Calculated properties

With LC-ωPBE, we obtain for monoclinic BeZnHg3Te5 [Pm] (remark: doubtful: it includes the strain energy of another functional's geometry) a mixing energy relative to BeZn4Te5 and BeHg4Te5 in the R3m structure of 1.989 meV/atom.
With LC-ωPBE, we obtain for monoclinic BeZn2Hg2Te5 [Pm] (remark: doubtful: it includes the strain energy of another functional's geometry) a mixing energy relative to BeZn4Te5 and BeHg4Te5 in the R3m structure of 2.381 meV/atom.